Computed values

HSE predicts that an N dangling bond (backed by three Ga) with O in place of the N near the interface of Al2O3 on GaN(0001) (1.3 Å deep in GaN, interface 2, N-face (000-1) GaN/Al2O3) (remark: one site in one model; not checked against measurements) has a passivation reaction energy (negative if exothermic) exchanging atoms with O2 molecules and N2 molecules (Fermi level at mid-gap of GaN) of -4.19 eV.
HSE predicts that an N dangling bond (backed by two Si) with O in place of the N near the interface of nitrided SiO2 on Si0.75Ge0.25(110) strained to Si (Si0.75Ge0.25 side of interface 2, d = 0.2 Å) (remark: one site in one model; the defect moves or rebonds away from this site; not checked against measurements) has a passivation reaction energy (negative if exothermic) exchanging atoms with O2 molecules and N2 molecules (Fermi level at mid-gap of Si0.75Ge0.25) of -3.64 eV.
r²SCAN gives an N dangling bond (backed by two Si) with O in place of the N near the interface of Si4O5N2 on Si(001) (at a depth of 3.7 Å in amorphous Si4O5N2 from interface 2) (remark: one site in one model; not checked against measurements) a passivation reaction energy (negative if exothermic) exchanging atoms with O2 molecules and N2 molecules (Fermi level at mid-gap of Si) of -4.48 eV.
r²SCAN predicts that an N dangling bond (backed by three Ga) with O in place of the N near the interface of SiO2 on the polar faces of GaN (1.1 Å deep in GaN, interface 2, N-face (000-1) GaN/SiO2) (remark: one site in one model; not checked against measurements) has a passivation reaction energy (negative if exothermic) exchanging atoms with O2 molecules and N2 molecules (Fermi level at mid-gap of GaN) of -4.32 eV.